Calculated properties

HSE06 hybrid DFT run on HfZr2Rh6Ga3 (Immm) finished: cell volume per atom = 15 Å³ per atom
DFT (PBEsol) run on Y2SnN (R-3m) finished: bulk elastic modulus = 100 GPa